We ran optB88-vdW//rev-vdW-DF2 on the Langmuir–Hinshelwood step Pt(acac)2* + O* → Pt(acac)* + CH3C(O)2CHC(CH3)O* over Pt(111) (acac: acetylacetonate) (remark: the same calculation in rev-vdW-DF2 missed its lab check; the saddle is only one stage's, and another may be higher; DFT didn't follow the whole path) and found that its activation barrier from the separately adsorbed reactants is 1.68 eV. When the reaction Al(CH3)3F* + WOF3* → Al(CH3)2F* + WO(CH3)F3* on W(110) is calculated with optB88-vdW//rev-vdW-DF2 (remark: the same calculation in rev-vdW-DF2 missed its lab check; a pose with a barely broken bond is lower; a lower path, on which other bonds change too, may exist; further bonds break past the saddle), the activation barrier from the separately adsorbed reactants is 1.33 eV.